## diffusion of the pair of substitutional Si and a vacancy on Ni sites along the Σ3 (111)[1-10] symmetric tilt grain boundary in CsCl-type NiAl
GGA-PBEsol results
remark: not checked against measurements; a path might leave an antisite behind; the defect's lowest form includes an antisite, and might come apart; a lower path may exist
migration barrier in the easiest direction minus the bulk's: -0.22 eV
migration barrier in the easiest direction minus the bulk's, plus the segregation energy: -1.47 eV